Simulation summary

formula, space group, system, observed, method, remark, result
zinc-blende GeSi, "F-43m, #216", "Sb at the Ge position, ordered model, q = +1", -, DFT (PBEsol), -, direction-independent on-site spring constant k of antimony 11.5 eV/Å²
Al(C2H5)Cl(ads) → Al(C2H5)(ads) + Cl(ads) on Al3Sc(111) with mixed Al/Sc termination, -, -, -, r2SCAN+rVV10//rev-vdW-DF2, this method puts whole depositions too far uphill, "reaction energy E_rxn, non-interacting separate adsorbates 0.00 eV"
beta-Si3N4, -, "Mg at the Si position, net charge -2 e", -, r2SCAN meta-GGA, -, "avg. Bader charge (4 N sites, 1.9 Å from defect center) -2.29 e; avg. Bader charge (2 Si sites, 2.9 Å from defect center) 3.09 e; avg. Bader charge (3 Si sites, 3.0 Å from defect center) 3.08 e; Bader charge of one N atom 3.0 Å from the defect center -2.32 e; avg. Bader charge (3 Si sites, 3.1 Å from defect center) 3.08 e; Bader charge of one N atom 3.3 Å from the defect center -2.32 e"
Al-rich antiphase boundary on (1 1 1) with displacement vector 1/2[1 0 0] in fluorite PtAl2, -, -, -, PBEsol + Landauer transport, the same calculation in r2SCAN missed its lab check on pure metals' clean boundaries, RA 0.567 fΩ m²; average reflection probability R 34.5 %; G/A (Landauer) 0.6084 ×10¹⁵ S/m²
α-quartz SiO2, "P3221, #154", "N–Mg defect pair (N_O–Mg_Si), charge +2, spin 1/2, about C1 symmetry, nucleus: N with 2 O at 1.31 to 1.47 Å, part of the defect and with the most spin", -, r2SCAN on HSE06 geometries, in a test radical the isotropic part was over 25% off the all-electron value, isotropic part of the nitrogen-14 hyperfine tensor 63.2 MHz; dipolar hyperfine coupling T of ¹⁴N (A∥ = A_iso + 2T) 47.9 MHz
amorphous Ga2O3, -, "Ga atom (with a share of the trapped electrons; neighbours O at 1.90 and 1.95 Å; H at 1.68 Å; nearest metal Ga at 2.47 Å; 1.2 Å from the defect) at an O vacancy holding one H (charge -1; as H on metal; the missing O was bonded to 4 Ga; nearest metals Ga at 1.2 Å, Ga at 1.5 Å, Ga at 3.2 Å, Ga at 3.4 Å and Ga at 3.4 Å)", -, HSE06 on r2SCAN geometries, "such values missed their lab check; a learned potential made the glass; metals trap two of the electrons, and in HSE06 such forms are almost never as stable as charge +1", nuclear quadrupole coupling constant C_Q of ⁷¹Ga -26.9 MHz; asymmetry η_Q of the quadrupole coupling tensor 0.75
"SiMe4 adsorbed on hydroxylated hexagonal La2O3(0001), with 10.0 OH per nm²", -, "undissociated, 0.83 molecules/nm²", -, HSE06-D3//r2SCAN+rVV10, "not checked against measurements; one of several forms of this termination; the surface is metastable, as it has a lower form", "adsorption energy, negative when adsorption is favourable -0.67 eV"
"GeH(GeH3)2-GeH3 + CH3COOOH reaction (aqueous Ge-Ge oxidation, cluster model of Ge)", -, "+3 explicit H2O, 1 M etchant, 1-step oxidation", -, r2SCAN-D4/SMD//B3LYP-D4, this method missed its lab check, "ΔG of the reactant complex vs. separated reactants (25 °C) 25.3 kJ/mol; Gibbs energy of the transition state relative to the separated reactants (2 Ge-O bonds form, Ge-Ge breaks and O-O breaks, 25 °C) 90.3 kJ/mol; G_rel of the product complex (25 °C, reference: infinitely separated reactants) -313.3 kJ/mol"
the reaction Al(CH3CH(CH2)CH3)3Br* → Al(CH3CH(CH2)CH3)2Br* + CH3CH(CH2)CH3* on Al-terminated Al3Ta(110), -, -, -, optB88-vdW//rev-vdW-DF2, "the same calculation in rev-vdW-DF2 missed its lab check; only an estimate, as no saddle converged", "E_TS − E_IS, with the adsorbed reactant as initial state 0.42 eV"
(2×1)-reconstructed Si(100) surface with each dimer atom capped by one F, -, "C atom (bonded to H, N and C; one of 2 alike) of intact adsorbed pyridine, at a coverage of 0.85/nm²", -, r2SCAN on r2SCAN+rVV10 geometries, "at best metastable, as a reacted form is lower", ground-state partial charge on C from Bader analysis 0.45 e
free pair of neutral vanadium and rhodium atoms, -, "pair energy minus the sum of the isolated-atom energies, lowest state found", -, scalar-relativistic Hartree-Fock, not checked against measurements, interatomic potential at 0.25 Å 10591.2 eV; interatomic potential at 0.3 Å 6950.5 eV; interatomic potential at 0.35 Å 4653.4 eV; interatomic potential at 0.4 Å 3251.4 eV; interatomic potential at 0.45 Å 2337.9 eV; interatomic potential at 0.5 Å 1720.3 eV
a free-standing (112) film of 8 cation layers cut from tetragonal (P42/nmc) ZrO2, -, "indexed on a 3.6 × 3.6 × 5.2 Å cell, with 1 × (O replaced by 2 F) on each face per 37 Å² cell", -, one-shot HSE06 on r2SCAN+rVV10 orbitals and geometries, this method missed its lab check; it may have no barrier to the lower form; only metastable; the k-mesh can miss a band edge, ionisation energy I from bulk E_v (mean of top and bottom faces) 9.52 eV
vacuum-separated Hf0.5Zr0.5O2 (010) slab containing 3 cation planes and constructed from the non-centrosymmetric orthorhombic structure (space group Pca2_1), -, "clean slab, c as the polar axis, Hf layers alternating with Zr layers", -, r2SCAN on r2SCAN+rVV10 geometries, not checked against measurements, energy of the uncleaved crystal above the bulk monoclinic phase (space group P21/c) 54.6 meV per cation
gas-phase negative ion formation via e⁻ + CCl3I → CCl3 + I⁻, -, -, -, ωB97M-V//ωB97X-D3(BJ), not checked against measurements, thermodynamic threshold (T = 0 K) -1.37 eV
LuSi, Cmcm, -, "a = 4.15, c = 3.75 Å (on the paper's own axes)", RPBE, -, a 4.1887 Å; lattice parameter b 10.3639 Å; c-axis length 3.7868 Å
hydroxylated (0001) surface of α-Al2O3 with a bridging OH density of 15.3 nm⁻², -, "surface O atom (bonded to 2 Al, and to Si of the adsorbate; accepting an H bond from O; 0.2 Å above the adsorbate-free surface's top heavy atom) beside the adsorbed product of the step O-H* + SiMe2(NMe2)2 → O-SiMe2(NMe2)* + HNMe2, at a coverage of 0.73/nm²", -, PBEsol ΔSCF on r2SCAN+rVV10 geometries, "its lab check passed, but had no case like this; the product may have lower forms", "O 1s binding energy (referenced to the vacuum level of the adsorbate-free surface, calibrated to one measured line) 535.06 eV; ΔE_B(O 1s) relative to the substrate line 0.72 eV"
InGaZnO4 (amorphous), -, "Ga atom (bonded to 5 O; 3.29 Å from the defect) at interstitial H (charge +1; as a hydroxyl; nearest metals Zn at 2.2 Å, Zn at 2.4 Å, Zn at 2.7 Å, In at 2.7 Å and In at 2.9 Å)", -, r2SCAN meta-GGA, "not checked against measurements; a learned potential made the glass; without the cell's charged background, about 0.2 eV higher per unit of positive charge; with the core hole its sign may differ", initial-state Ga 1s core-level shift (CLS) from the mean Ga binding energy in the defect-free film 0.34 eV; initial-state Ga 1s core-level shift (CLS) from the same atom's binding energy in the pristine structure 0.03 eV
4H-SiC, "P63mc, #186", "vacancy–As defect pair (Vac_Si–As_Si), 4H polytype, charge -2, spin 1/2, on the quasi-cubic site of Si and the quasi-cubic site of Si, about C1 symmetry, nucleus: C with 4 Si at 1.88 to 1.90 Å, 2.91 Å from the atom with the most spin", -, HSE06 hybrid DFT, -, ¹³C hyperfine tensor eigenvalue with the smallest absolute value 11.1 MHz; principal ¹³C hyperfine coupling constant of intermediate magnitude 11.2 MHz; largest-magnitude principal value of the ¹³C hyperfine tensor 27.6 MHz; core spin-polarisation contribution to the ¹³C Fermi contact term -5.72 MHz
the reactant complex of the gas-phase insertion WOCl4 + SiCl2 → WO(SiCl3)Cl3, -, singlet, -, ωB97X-D3(BJ), -, "S_rel (298 K, 1 bar, separated reactants as zero) -162.5 J/(mol K); d(W–Cl) of the additional bond between the reactants 2.72 Å; Mayer bond order for the additional inter-reactant W-Cl bond 0.39; net Hirshfeld charge on the first reactant moiety 0.08 e"
"Mo_Ni in NiSi(010) (Ni/Si-terminated, site depth 0.1 Å)", -, b < a < c setting, -, r2SCAN+rVV10 on rescaled rev-vdW-DF2 geometries, the same calculation in rev-vdW-DF2 missed its lab check on pure metals, "substitution energy ΔE_sub (Mo source: solid Mo, Ni sink: bulk ferromagnetic Ni) 1.29 eV; seg. energy (ref. like site at depth 5.0 Å, negative favors this site) -0.53 eV"
bare ruthenium(0001), -, "tetrakis(dimethylamido)hafnium adsorbed on a full inhibitor layer of N,N-dimethylaniline (bound by PhNMe2 → C8H10N* + ½ H2; 1.9 per nm²), less one molecule per cell,, 1.57 nm² surface unit cell", -, transition-state theory on rev-vdW-DF2//r2SCAN+rVV10, not checked against measurements; with estimated vibrations, activation energy for molecular desorption from the Arrhenius equation at 250 °C 1.94 eV; log10 of the molecular desorption rate constant in s⁻¹ at 150 °C 0.5; log10 of the molecular desorption rate constant in s⁻¹ at 250 °C 4.9; log10 of the molecular desorption rate constant in s⁻¹ at 350 °C 7.9
Al(111) + 14.5 F/nm² (adsorbed on the bare surface), -, "removal of one surface atom as AlF(g), surface unit cell of 0.83 nm²", -, rev-vdW-DF2//r2SCAN+rVV10, "not checked against measurements; a rebuilt layer, which a real surface needn't reach; an upper bound", "ΔE_rem (minimum over sites found, any ligands supplied by the surface) 2.28 eV"
alpha-GeSe, "Pnma, #62", "P at the Ge position, chemical potentials referenced to the elemental phases", -, HSE06 hybrid DFT, not checked against measurements, E_form (E_F at midgap) 1.09 eV; favored charge state for the Fermi level at the gap center 1 e; formation energy in the +1 charge state with the Fermi level at the valence band maximum 0.41 eV; formation energy in the -1 charge state with the Fermi level at the valence band maximum 2.19 eV
gas-phase reaction Zr(NEt2)(OMe)3 → Zr(OMe)3 + NEt2, -, -, -, PBE0-D3(BJ), -, "R(Zr-N_LG) in the reactant, LG = leaving group 2.046 Å; total Wiberg-Mayer bond index to the leaving ligand 0.92; k_rel (relaxed force constant) of the bond undergoing dissociation 282 N/m; QTAIM charge of the leaving ligand in the reactant -0.58 e; non-ZPE-corrected dissociation energy to fragments in their unrelaxed geometries 384 kJ/mol"
Pd5CdAs, "P4/mmm, #123", crystal structure from r2SCAN, -, r2SCAN meta-GGA, -, ballistic conductance per unit area across the (001) plane 0.538 ×10¹⁵ S/m²; ballistic conductance per unit area across the (100) plane 0.433 ×10¹⁵ S/m²; ballistic conductance per unit area across the (110) plane 0.477 ×10¹⁵ S/m²; ballistic conductance per unit area across the (101) plane 0.488 ×10¹⁵ S/m²; ballistic conductance per unit area across the (111) plane 0.492 ×10¹⁵ S/m²
B-Ta2O5, "C2/c, #15", W at the Ta position, -, HSE06 hybrid DFT, "spin-orbit coupling matters here, and is left out; less sure for a partly filled d or f shell; the host's gap is unsure", ε(+/0) − E_v 3.68 eV; E_c − ε(+/0) 1.08 eV
the gas-phase reaction Ti(SiH3)4 → Ti(SiH3)3 + SiH3, -, -, -, a collision-limit estimate on ωB97M-V//PBE0-D3(BJ), "not checked against measurements; a species has a lower, rearranged form", log10 of the upper-bound first-order rate constant (s⁻¹) in the high-pressure limit at 200 °C 1.7; log10 of the upper-bound first-order rate constant (s⁻¹) in the high-pressure limit at 300 °C 4.6; log10 of the upper-bound first-order rate constant (s⁻¹) in the high-pressure limit at 400 °C 6.6
*MoO(OH) → *MoO2 + *H over Mo(110), -, -, -, r2SCAN+rVV10//rev-vdW-DF2, the same calculation in rev-vdW-DF2 missed its lab check, "E_TS − E_IS, with the adsorbed reactant as initial state 0.72 eV"
polar orthorhombic (Pca21) ZrO2 with Si on 3.12% of the cation sites, -, "zero stress, one Zr31SiO64 special quasirandom structure (SQS)", -, HSE06 hybrid DFT, not checked against measurements, computed band gap (counting any defect levels) 5.57 eV
porous OSG low-k dielectric (SiCOH) with Si:CH3 = 3:2 (represented by Si27C18O45H54), -, "one NH3 molecule, lowest-energy site in one cell, centered 2.77 Å from the nearest atom of the pristine glass, shortest contact H–O 2.31 Å", -, PBE0-D3(BJ) on r2SCAN+rVV10 geometries, not checked against measurements; the glass is a bond-switching model, incorporation energy relative to the isolated gas species (negative if bound) -0.44 eV
wurtzite GaN, "P63mc, #186", "vacancy–Mn defect pair (Vac_Ga–Mn_Ga), net magnetization 2 μB (q = -1), 3 μB (q = -2)", -, HISS, the spin is unsure; may be a broken-symmetry spin state; such values missed their lab check, "vertical emission energy for radiative capture of an electron by the defect in charge state -1 1.06 eV; vertical optical transition energy for electron ionization at q = -2 2.50 eV; vertical emission energy for recombination of a valence band hole with the defect in charge state -2 1.56 eV; vertical optical ionization energy, hole to the valence band, initial charge state -1 3.00 eV"
an isolated pair of neutral Na and Ta atoms, -, "lowest electronic state found, positive if the Ta end is positive", -, scalar-relativistic r2SCAN, -, dipole moment at a separation of 1.2 Å -1.60 D; dipole moment at a separation of 1.3 Å -1.44 D; dipole moment at a separation of 1.4 Å -1.39 D; dipole moment at a separation of 1.5 Å -1.46 D; dipole moment at a separation of 1.6 Å -1.64 D; dipole moment at a separation of 1.8 Å -2.22 D